{"formula": "gaseous SbOF3⁻", "case": "doublet, anion of: trifluorooxoantimony", "xc": "ωB97X-D3(BJ)", "minimum stockholder (Hirshfeld) spin population at an individual F atom": 0.02, "highest Hirshfeld atomic spin density on any F atom": 0.13}
{"formula": "gas-phase dissociative ionization e⁻ + Nb(NtBu)Cl → Nb(NtBu)⁺ + Cl + 2 e⁻", "xc": "PBE0-D3(BJ)//ωB97X-D3(BJ)", "remark": "not checked against measurements", "thermochemical threshold Eth(0 K) [eV]": 11.12}
{"formula": "amorphous In-Ga mixed oxide with a molar In-to-Ga ratio of 3:1", "case": "O atom (of a hydroxyl; neighbours In at 2.13 Å (which has 6 O), Ga at 2.20 Å (5 O), In at 2.25 Å (5 O); H at 0.972 Å; 0.97 Å from the defect) at interstitial H (charge +1; as a hydroxyl; nearest metals In at 2.8 Å, Ga at 2.9 Å, In at 2.9 Å, In at 3.1 Å and In at 3.1 Å), 1 eV broadening, energy scale calibrated to ZnO's measured peak", "xc": "r²SCAN with half a core hole", "remark": "not checked against measurements; a learned potential made the glass; includes a lasting rearrangement of the glass", "absolute height of the 1st of 3 peaks in the oxygen K-edge absorption spectrum [Mb]": 0.82, "cross section at the 2nd of 3 maxima in the O K-edge NEXAFS [Mb]": 1.26, "O K-edge XANES peak cross-section (peak 3 of 3) [Mb]": 0.88}
{"formula": "gaseous SnCl3(OtBu)", "xc": "PBE0-D3(BJ)", "r_min(Sn–Cl), centre to ligand [Å]": 2.290, "maximum Sn-Cl distance between the central atom and its ligands [Å]": 2.302, "Sn-L bond length (L bound through O) [Å]": 1.927, "IAO charge on the central Sn [e]": 1.43, "central-atom Sn charge from Bader charge analysis [e]": 2.17}
{"formula": "diamond cubic silicon", "sg": "Fd3̄m", "case": "B–Au defect pair (BSi–AuSi), charge +1, C3v symmetry, atom: the defect's B, with 3 Si and 1 Au as neighbours", "xc": "DFT-r2SCAN", "highest local vibrational mode (LVM) frequency with only this atom allowed to move [cm-1]": 535, "ν̃_E (intermediate-stiffness axis, all other atoms fixed) [cm-1]": 534, "lowest vibrational wavenumber from the single-atom partial Hessian (all other atoms frozen) [cm-1]": 435}
{"formula": "amorphous In-Ga-Zn-O (In:Ga:Zn = 4:1:1)", "case": "O atom (bonded to 3 In and 1 Ga; 3.37 Å from the defect) at an O vacancy (charge +2; the missing O was bonded to 3 In and 1 Zn; nearest metals In at 2.4 Å, In at 2.4 Å, In at 2.5 Å, Zn at 2.5 Å and Zn at 3.2 Å)", "xc": "DFT-r2SCAN", "remark": "not checked against measurements; a learned potential made the glass; without the cell's charged background, about 0.2 eV higher per unit of positive charge; with the core hole its sign may differ", "initial-state ΔBE(O 1s) vs. the O mean in the defect-free film [eV]": 0.27, "defect-induced initial-state shift in the O 1s binding energy of the same atom [eV]": 0.08}
{"formula": "Cl on O's site in amorphous In-Ga oxide (In:Ga = 1:5)", "case": "charge -1, as a chloride ion, with two electrons trapped near it, with Cl bonded to Ga at 2.32 Å, Ga at 2.32 Å", "xc": "DFT-r2SCAN", "remark": "a learned potential made the glass; in a larger cell the conduction band may take its electrons", "highest harmonic vibrational frequency of the defect atoms (host fixed) [cm-1]": 324, "Bader charge q_Bader of that Cl [e]": -0.63}
{"formula": "amorphous Al2O3 with 7.2 F per nm²", "case": "etch step *AlF2 + *O + HF(g) + H2O(g) → *AlF2-F + *O-H + H2O(g) (HF splitting its H-F bond over AlF2 and O, with H2O as the proton's relay), at a site with one Al that starts bonded to F at 1.65, F at 1.72, O at 1.79 and O at 1.82 Å, 1.11 nm² cell", "xc": "RPBE//r²SCAN+rVV10", "remark": "not checked against measurements; a higher saddle may lie on the way; one patch of a glass that a learned potential made; one site of one small amorphous model; other bonds change too; the barrier may be largely the molecule's release from another site; the saddle covers only a later part of the step; the saddle covers only part of the step; the surface is metastable, as it has a lower form", "ΔE‡_rev (from an intermediate) [eV]": 0.41}
{"formula": "NH₂-covered Al-terminated γ-TiAl(110)", "case": "1.37 nm² cell", "xc": "rev-vdW-DF2", "remark": "at best metastable in rev-vdW-DF2; a forced packing, past saturation", "work function of the adsorbate-covered surface at 17.5 per nm² [eV]": 2.41, "average net Bader charge on each adsorbate at 17.5 nm^-2 [e]": -0.85}
{"formula": "α-cristobalite SiO₂ cut along the (101) plane and hydroxylated to 4.9 Q³ Si–OH groups per nm²", "case": "etch step (*O)3Si(OH) + H3PO4(g) → (*O)2Si(OH)(OPO(OH)2) + *OH (H3PO4 breaking the Si-O back bond), 1.63 nm² cell", "xc": "r²SCAN+rVV10", "remark": "charges from the smooth valence density", "sum of the Bader charges of the atoms from the gas phase at the TS [e]": -0.13, "net Bader charge on the atoms originating from the gas, with the products adsorbed [e]": -0.13}
{"formula": "O⁻ production by DEA to gas-phase ClNO with NCl as the neutral fragment", "xc": "CCSD(T)//ωB97X-D3(BJ)", "remark": "not checked against measurements", "thermochemical threshold Eth(0 K) [eV]": 3.87}
{"formula": "AlCl adlayer on the W(110) surface", "case": "1.14 nm² cell", "xc": "optB88-vdW//rev-vdW-DF2", "remark": "not checked against measurements; at best metastable in rev-vdW-DF2; a forced packing, past saturation", "integral adsorption energy per adsorbate at 14.1 nm⁻² (negative if bound) [eV]": -1.78}
{"formula": "reaction ring-C6* → chain-C6* on Al/Sc-terminated Al3Sc(111)", "case": "chain-C6: a chain of bare carbon atoms, ring-C6: a ring of bare carbon atoms", "xc": "harmonic transition-state theory on RPBE//rev-vdW-DF2", "log₁₀ of the forward rate constant kf (s⁻¹) at 200 °C": 0.0, "log₁₀ of the forward rate constant kf (s⁻¹) at 300 °C": 2.4, "log₁₀ of the forward rate constant kf (s⁻¹) at 400 °C": 4.2, "log10 of the reverse rate constant in s⁻¹ at 300 °C": 5.0}
{"formula": "CH₂CCHC on the Al/Ir-terminated (110) surface of IrAl", "xc": "rev-vdW-DF2", "remark": "this method missed its lab check", "formation energy relative to CH₄(g) and H₂(g) [eV]": 5.11}
{"formula": "otherwise H-saturated Si(001)(2×1)", "case": "reaction SiHCl(g) → SiHCl* (addition to dangling bonds; the Si atom bridges the two sites) at the two atoms of one dimer (bare Ge and bare Ge), 2.36 nm² cell", "xc": "ωB97M-V//r²SCAN+rVV10", "remark": "not checked against measurements; other bonds change too", "reaction energy relative to the separated reactants [eV]": -1.87}
{"formula": "*AlH₂ + *CuI → *AlH₂I + *Cu on Al-terminated θ-phase CuAl₂(001)", "xc": "rev-vdW-DF2", "remark": "this method puts whole depositions too far uphill; the surface itself rearranges", "surface reaction energy ΔE, each adsorbate in its own cell [eV]": 0.27}